Simulation summary

Within SCAN+rVV10, Br substituting for O in cubic ReO3 (Pm-3m) (1 in 24) (remark: doubtful: it includes the strain energy of another functional's geometry) is found to have a substitution energy of 3.45 eV.
Substitutional bismuth on the tellurium site (4-fold site) in SnTl$_{2}$Te$_{5}$ (No. 69) (sublattice concentration 1/20) was studied in WC (remark: doubtful: it includes the strain energy of another functional's geometry), where its substitution energy equals -0.01 eV.